First-principles data

We ran DFT (r2SCAN) on LaY₂Cu₂Al₇ (space group C2/m, monoclinic) and found that its a is 9.580 angstrom, its lattice parameter b is 5.531 angstrom and its unit-cell parameter c is 9.116 angstrom.